{"compound": "CuPtO2", "space_group": "Pmna", "system": "temperature: 300", "method": "Boltzmann equation in r²SCAN+U", "remark": "without scattering by spins", "mean lattice thermal conductivity in r2SCAN+U at 300 K [W/(m K)]": 51.3, "lattice thermal conductivity in its worst direction at 300 K by the Boltzmann equation in r2SCAN+U [W/(m K)]": 41.65, "ratio of the best direction's lattice thermal conductivity to the worst's at 300 K by the Boltzmann equation in r2SCAN+U": 1.36}
{"compound": "NiO", "space_group": "Fm-3m", "system": "temperature: 300", "method": "Boltzmann equation in r²SCAN+U", "remark": "without scattering by spins", "mean lattice thermal conductivity in r2SCAN+U at 300 K [W/(m K)]": 41.9, "lattice thermal conductivity in its worst direction at 300 K by the Boltzmann equation in r2SCAN+U [W/(m K)]": 41.89, "ratio of the best direction's lattice thermal conductivity to the worst's at 300 K by the Boltzmann equation in r2SCAN+U": 1.00, "observed": "thermal conductivity = 0.4 W/(cm K) (273 K)"}
{"compound": "Cs3 Cu1 O3", "space_group": "P-1", "system": "temperature: 300", "method": "Boltzmann equation in r²SCAN+U", "mean lattice thermal conductivity in r2SCAN+U at 300 K [W/(m K)]": 0.81, "lattice thermal conductivity in its worst direction at 300 K by the Boltzmann equation in r2SCAN+U [W/(m K)]": 0.49, "ratio of the best direction's lattice thermal conductivity to the worst's at 300 K by the Boltzmann equation in r2SCAN+U": 2.28, "mean width of the phonons, as a share of their frequency, at 300 K by the Boltzmann equation in r2SCAN+U [%]": 5.00, "share of the lattice thermal conductivity that is tunnelling between modes at 300 K by the Boltzmann equation in r2SCAN+U [%]": 24.00}
{"compound": "Mg1 Ni1 O2", "space_group": "R-3m", "system": "temperature: 300", "method": "Boltzmann equation in r²SCAN+U", "remark": "without scattering by spins", "mean lattice thermal conductivity in r2SCAN+U at 300 K [W/(m K)]": 20.4, "lattice thermal conductivity in its worst direction at 300 K by the Boltzmann equation in r2SCAN+U [W/(m K)]": 15.22, "ratio of the best direction's lattice thermal conductivity to the worst's at 300 K by the Boltzmann equation in r2SCAN+U": 1.51}
{"compound": "Cu2 Ni1 O4 Sn1", "space_group": "P2/m", "system": "temperature: 300", "method": "Boltzmann equation in r²SCAN+U", "remark": "without scattering by spins", "mean lattice thermal conductivity in r2SCAN+U at 300 K [W/(m K)]": 19.8, "lattice thermal conductivity in its worst direction at 300 K by the Boltzmann equation in r2SCAN+U [W/(m K)]": 13.10, "ratio of the best direction's lattice thermal conductivity to the worst's at 300 K by the Boltzmann equation in r2SCAN+U": 2.37}
{"compound": "triclinic perovskite BiNiO3", "system": "temperature: 300", "method": "Boltzmann equation in r²SCAN+U", "remark": "without scattering by spins", "mean lattice thermal conductivity in r2SCAN+U at 300 K [W/(m K)]": 3.23, "lattice thermal conductivity in its worst direction at 300 K by the Boltzmann equation in r2SCAN+U [W/(m K)]": 2.66, "ratio of the best direction's lattice thermal conductivity to the worst's at 300 K by the Boltzmann equation in r2SCAN+U": 1.47}
{"compound": "Mg1 O2 V1", "space_group": "R-3m", "system": "temperature: 300", "method": "Boltzmann equation in r²SCAN+U", "remark": "without scattering by spins", "mean lattice thermal conductivity in r2SCAN+U at 300 K [W/(m K)]": 37.2, "lattice thermal conductivity in its worst direction at 300 K by the Boltzmann equation in r2SCAN+U [W/(m K)]": 30.73, "ratio of the best direction's lattice thermal conductivity to the worst's at 300 K by the Boltzmann equation in r2SCAN+U": 1.31}
{"compound": "Cu1 O2 Pd1", "space_group": "I4122", "system": "temperature: 300", "method": "Boltzmann equation in r²SCAN+U", "remark": "without scattering by spins", "mean lattice thermal conductivity in r2SCAN+U at 300 K [W/(m K)]": 59.9, "lattice thermal conductivity in its worst direction at 300 K by the Boltzmann equation in r2SCAN+U [W/(m K)]": 57.63, "ratio of the best direction's lattice thermal conductivity to the worst's at 300 K by the Boltzmann equation in r2SCAN+U": 1.06}
{"compound": "Cu1 O4 V1 Zn1", "space_group": "R-3", "system": "temperature: 300", "method": "Boltzmann equation in r²SCAN+U", "mean lattice thermal conductivity in r2SCAN+U at 300 K [W/(m K)]": 0.88, "lattice thermal conductivity in its worst direction at 300 K by the Boltzmann equation in r2SCAN+U [W/(m K)]": 0.84, "ratio of the best direction's lattice thermal conductivity to the worst's at 300 K by the Boltzmann equation in r2SCAN+U": 1.12, "mean width of the phonons, as a share of their frequency, at 300 K by the Boltzmann equation in r2SCAN+U [%]": 6.08, "share of the lattice thermal conductivity that is tunnelling between modes at 300 K by the Boltzmann equation in r2SCAN+U [%]": 45.08}
{"compound": "layered perovskite La2Ti2O7", "space_group": "P21", "system": "temperature: 300", "method": "Boltzmann equation in r²SCAN+U", "mean lattice thermal conductivity in r2SCAN+U at 300 K [W/(m K)]": 1.95, "lattice thermal conductivity in its worst direction at 300 K by the Boltzmann equation in r2SCAN+U [W/(m K)]": 1.21, "ratio of the best direction's lattice thermal conductivity to the worst's at 300 K by the Boltzmann equation in r2SCAN+U": 1.99, "mean width of the phonons, as a share of their frequency, in r2SCAN+U at 300 K [%]": 3.4, "share of the lattice thermal conductivity that is tunnelling between modes at 300 K by the Boltzmann equation in r2SCAN+U [%]": 43.24}
{"compound": "O6 Ta2 V1", "space_group": "P42/mnm", "system": "temperature: 300", "method": "Boltzmann equation in r²SCAN+U", "remark": "without scattering by spins", "mean lattice thermal conductivity in r2SCAN+U at 300 K [W/(m K)]": 9.90, "lattice thermal conductivity in its worst direction at 300 K by the Boltzmann equation in r2SCAN+U [W/(m K)]": 9.06, "ratio of the best direction's lattice thermal conductivity to the worst's at 300 K by the Boltzmann equation in r2SCAN+U": 1.14}
{"compound": "calcite-type FeBO3", "system": "temperature: 300", "method": "Boltzmann equation in r²SCAN+U", "remark": "without scattering by spins", "mean lattice thermal conductivity in r2SCAN+U at 300 K [W/(m K)]": 17.0, "lattice thermal conductivity in its worst direction at 300 K by the Boltzmann equation in r2SCAN+U [W/(m K)]": 15.95, "ratio of the best direction's lattice thermal conductivity to the worst's at 300 K by the Boltzmann equation in r2SCAN+U": 1.10}
{"compound": "Be2 Co1 Cu1 O4", "space_group": "R-3m", "system": "temperature: 300", "method": "Boltzmann equation in r²SCAN+U", "mean lattice thermal conductivity in r2SCAN+U at 300 K [W/(m K)]": 123.4, "lattice thermal conductivity in its worst direction at 300 K by the Boltzmann equation in r2SCAN+U [W/(m K)]": 65.69, "ratio of the best direction's lattice thermal conductivity to the worst's at 300 K by the Boltzmann equation in r2SCAN+U": 2.32, "mean width of the phonons, as a share of their frequency, at 300 K by the Boltzmann equation in r2SCAN+U [%]": 0.46, "share of the lattice thermal conductivity that is tunnelling between modes at 300 K by the Boltzmann equation in r2SCAN+U [%]": 0.74}
{"compound": "Hf2V2O9", "space_group": "Cmce", "system": "temperature: 300", "method": "Boltzmann equation in r²SCAN+U", "mean lattice thermal conductivity in r2SCAN+U at 300 K [W/(m K)]": 3.24, "lattice thermal conductivity in its worst direction at 300 K by the Boltzmann equation in r2SCAN+U [W/(m K)]": 2.78, "ratio of the best direction's lattice thermal conductivity to the worst's at 300 K by the Boltzmann equation in r2SCAN+U": 1.34, "mean width of the phonons, as a share of their frequency, in r2SCAN+U at 300 K [%]": 3.1, "share of the lattice thermal conductivity that is tunnelling between modes at 300 K by the Boltzmann equation in r2SCAN+U [%]": 16.23}
{"compound": "KNaNi2O4", "space_group": "P1", "system": "temperature: 300", "method": "Boltzmann equation in r²SCAN+U", "remark": "without scattering by spins", "mean lattice thermal conductivity in r2SCAN+U at 300 K [W/(m K)]": 2.46, "lattice thermal conductivity in its worst direction at 300 K by the Boltzmann equation in r2SCAN+U [W/(m K)]": 0.78, "ratio of the best direction's lattice thermal conductivity to the worst's at 300 K by the Boltzmann equation in r2SCAN+U": 6.24}
{"compound": "Mg4NiO5", "space_group": "R-3m", "system": "temperature: 300", "method": "Boltzmann equation in r²SCAN+U", "remark": "without scattering by spins", "mean lattice thermal conductivity in r2SCAN+U at 300 K [W/(m K)]": 20.8, "lattice thermal conductivity in its worst direction at 300 K by the Boltzmann equation in r2SCAN+U [W/(m K)]": 12.46, "ratio of the best direction's lattice thermal conductivity to the worst's at 300 K by the Boltzmann equation in r2SCAN+U": 2.00}